r²SCAN+rVV10 gives a SrRuO$_3$/t-PbTiO$_3$ (P4mm)/SrRuO$_3$ (001) junction with RuO$_2$-terminated electrodes at zero bias (short circuit) (17-cation-plane film, PbO termination, cubic perovskite SrRuO$_3$ electrodes coherently strained to the film, sharp single-domain model, top terminal cation plane fully Ca-substituted, polarization up, planes numbered from the bottom (the interface P points away from)) (remark: not checked against measurements) a DOS at the Fermi level in cation layer 13 of 4.1e-05 per eV per cation, a DOS at the Fermi level in cation layer 14 of 0.00097 per eV per cation, a DOS at the Fermi level in cation layer 15 of 0.0023 per eV per cation, a DOS at the Fermi level in cation layer 16 of 0.031 per eV per cation and a DOS at the Fermi level in cation layer 17 of 0.076 per eV per cation.